1. bare Ru(0001), loss peak (mostly the C-H stretch of CH3 bonded to N; the 3rd highest in wavenumber of 3 such) in the infrared difference spectrum (after less before, reacting groups only, field normal to the surface, 20 cm-1 line width) of the step NMe2* → MeN=CH2* + H* (earlier: NMe2 is adsorbed alone), 1.0 nm² cell: r2SCAN+rVV10 (remark: not checked against measurements; the product may have lower forms) infrared intensity lost (per cell, as that of one line of the same height) 10 km/mol
2. OH-terminated α-cristobalite SiO2(101) with 4.9 single Si-OH groups per nm², loss peak (mostly the antisymmetric deformation of CH3 bonded to Si) in the infrared difference spectrum (after less before, reacting groups only, field normal to the surface, 20 cm-1 line width) of the step O-SiMe3* + BCl3 → O-BCl2* + SiMe3Cl (earlier: SiMe3(NMe2) binds at O-H and loses NMe2 as HNMe2), 1.6 nm² surface cell: r2SCAN+rVV10 (remark: not checked against measurements; the product may have lower forms) infrared intensity lost (per cell, as that of one line of the same height) 7.5 km/mol